{"compound": "La₄ScIn₃O₁₂", "space_group": "#2", "method": "PBEsol", "energy of mixing from LaInO3 and LaScO3 in the Pnma structure [meV/atom]": 0.678}
{"compound": "La₂ScInO₆", "space_group": "#14", "method": "PBE", "remark": "doubtful: it includes the strain energy of another functional's geometry", "energy of mixing from LaInO3 and LaScO3 in the Pnma structure [meV/atom]": -0.626}